First-principles data

## rock-salt magnesium selenide, conduction electrons
HSE06+SOC results
maximum S²σ/τ at 300 K: 7.0 ×10¹⁰ W/(m K² s)
maximum S²σ/τ at 600 K: 19 ×10¹⁰ W/(m K² s)
maximum S²σ/τ at 900 K: 35 ×10¹⁰ W/(m K² s)